rock-salt NaBr (-1% [001] uniaxial strain) was studied in r2SCAN, where its density equals 3.296 g cm⁻³, its mean nearest-neighbor separation equals 2.936 Å, its shortest Na–neighbor distance in the first coordination shell equals 2.936 Å, its distance from sodium to the furthest atom in its first coordination sphere equals 2.971 Å and its avg. transverse strain εT equals 0.165 %. Experiment gives unstrained NaBr (cubic, Fm-3m) a density of 3.202 g/cm³ (single crystal, 300 K).